With r²SCAN, we obtain for a neutral N vacancy defect in AlY$_{2}$N$_{3}$ (space group C2/c, no. 15) a change of the net moment by a vacancy of 0.00 μB. With PBEsol, we obtain for KSr2Si2PN6 (space group P21/c) a density of 3.85 g/cm³ and an energy above competing phases of 10 meV/atom. Calculations on Ga$_{2}$Sc$_{4}$YSrSi$_{2}$S$_{2}$ (space group Pmmn, no. 59) with PBEsol yield a magnetic moment of 0.00 μB per atom. Calculations on the (3-2-12) surface of Mg3In4 (space group R-3) with r2SCAN+rVV10 yield a work function of 3.88 eV. With r2SCAN, against HSE06's band edges, we obtain for a Te substitutional on I in Al$_{16}$P$_{8}$I$_{13}$Br$_{11}$ (space group P1, no. 1) a defect's donor level, below the conduction-band bottom of 3.09 eV, a defect's deepest level, from the nearer band edge of 1.29 eV, a defect's acceptor level, above the valence-band top of 1.29 eV, a defect's classical barrier to capture of 1.50 eV and a peak energy of the acceptor's emission of 1.61 eV. Calculations on Be$_{3}$SiO (space group C2/c, no. 15) with HSE06 yield a calculated band gap of 0.11 eV. With r2SCAN+rVV10, we obtain for BiKSe$_{2}$ (space group C2/c, no. 15) a static permittivity that screens a point charge of 14.0. With r2SCANh, we obtain for V$_{2}$AgO$_{6}$ (space group P$\bar{1}$, no. 2) a formation energy of -1.97 eV per atom. Calculations on Al$_{6}$Fe$_{10}$B (space group P$\bar{3}$1m, no. 162) with r²SCAN yield a largest atomic moment of 2.54 μB, a magnetisation of 1.30 T, a size of the spin polarisation at Fermi level of 49 % and a lead of parallel spins over the best other order of 106 meV per magnetic atom. With r²SCAN, we obtain for the (011) face of Ir$_{4}$GeSb$_{3}$ (space group P2$_{1}$/m, no. 11) a surface energy of 1.15 J/m². With r2SCANh, we obtain for PbGe51 (space group R3) a magnetic moment of 0.00 μB per atom. With r²SCAN, we obtain for CdCu$_{8}$Mg$_{7}$P$_{8}$ (space group Pm, no. 6) a bulk modulus of 100 GPa. With HSE06, we obtain for Ga4ZnGeSi3O15 (space group P21/m) a formation energy of -2.20 eV per atom. Calculations on the (012) face of Cd$_{2}$Zn$_{4}$N$_{3}$H$_{6}$F$_{9}$ (space group P2$_{1}$, no. 4) with r²SCAN (remark: perhaps lowered by a distortion) yield a surface energy of 0.42 J/m². With r2SCAN+rVV10, we obtain for AlLiC (space group Pnma, no. 62) a bulk modulus of 126 GPa. Calculations on Ga$_{2}$Pd$_{2}$Pr (space group P4/nmm, no. 129) with r²SCAN yield a volume of 19.2 Å³ per atom. Calculations on Ba2Ta7O9S (space group P4mm) with r²SCAN yield an elongation of the equilibrium shape of 1, a flatness of the equilibrium shape of 4.82, a share of the equilibrium shape on its main form of face of 71 %, a mean surface energy of the equilibrium shape of 0.62 J/m², a formation energy of a 5 nm particle of -2.350 eV per atom and a sphericity of the equilibrium shape of 0.61. Calculations on VTiN$_{2}$ (space group R$\bar{3}$m, no. 166) with r²SCAN yield a volume of 9.3 Å³ per atom. With r²SCAN, we obtain for the (100) surface of PdCd (space group P4/mmm) a surface energy of 1.30 J/m². Measurements on RuSi (cubic) find a density of 8.3 g/cm³ (from unit cell size, the other of two cubic modifications, X-ray powder diffraction). With r²SCAN, we obtain for ruthenium monosilicide (space group I4/mmm, no. 139) a density of 8.08 g/cm³, an energy above competing phases of 184 meV/atom, a cohesive energy of 5.96 eV/atom and a states at Fermi level of 0.45 per eV per atom. With r²SCAN, we obtain for NbRu$_{2}$O$_{6}$ (space group C2/m, no. 12) a formation energy of -1.78 eV per atom. With r²SCAN, we obtain for the (103) face of Fe$_{2}$YbGe$_{2}$ (space group I4/mmm, no. 139) an adsorption energy of OH by r2SCAN of -0.90 eV, an adsorption energy of Cl by r2SCAN of -1.62 eV and an adsorption energy of Cl less that of OH by r2SCAN of -0.72 eV. Calculations on Zn$_{2}$Ca$_{4}$Sr$_{2}$As$_{2}$Se$_{5}$ (space group R$\bar{3}$m, no. 166) with G0W0 with spin-orbit coupling yield a calculated band gap of 1.60 eV. Calculations on AlCr$_{4}$B$_{5}$ (space group Cmcm, no. 63) with r²SCAN (remark: the magnetic order is undecided) yield a largest atomic moment of 1.60 μB, a magnetisation of 0.00 T, a size of the spin polarisation at Fermi level of 0.00 % and a lead of parallel spins over the best other order of -4 meV per magnetic atom. Experiment gives Fe2O3 (α, corundum, R-3c) an ordered moment of 5 μB (for Fe). Experiment gives Fe2O3 (γ, spinel, Fd-3m) a saturation magnetisation of 0.52 T (293 K). With HSE06, we obtain for ferric oxide (space group Pbcn, no. 60) a largest atomic moment of 3.66 μB, a magnetisation of 0.00 T and a lead of parallel spins over the best other order of -335 meV per magnetic atom. With a fit to the RPA's screening (on r2SCAN's bands), we obtain for HZO (space group P2$_{1}$2$_{1}$2$_{1}$, no. 19) an inverse range of the screening of 1.49 Å⁻¹. Calculations on ScYSiS (space group Cmcm, no. 63) with PBEsol yield a volume of 19.0 Å³ per atom. With r2SCAN+rVV10, we obtain for carbon monofluoride (space group P6$_{3}$mc, no. 186) an electrons' distance to the next band at their edge of 0.73 eV, a holes' least distance to the next band, among the states near their edge of 0.00 eV, a hole mass in the lightest direction of 0.72 mₑ, a hole mass in the heaviest direction of 41.93 mₑ, a distance from the holes' edge to the other spin's of 0.00 eV and a holes' distance to the next band at their edge of 0.00 eV. With r²SCAN, we obtain for Pt$_{3}$Zn$_{2}$O$_{8}$ (space group P4$_{3}$32, no. 212) a shear modulus of 45 GPa and a Young's modulus of 123 GPa. With r2SCAN, of the electrons alone, at long wavelengths, we obtain for HfSr$_{2}$GeO$_{6}$ (space group I4/m, no. 87) a birefringence of 0.007 and a refractive index of 2.003. Calculations on Cs2Cd6S7 (space group P42nm) with r2SCAN+rVV10 yield a formation energy of -0.94 eV per atom. With r²SCAN, we obtain for the (110) face of Mn$_{3}$Zn$_{2}$O$_{8}$ (space group P4$_{3}$32, no. 212) an ionization energy of 7.25 eV.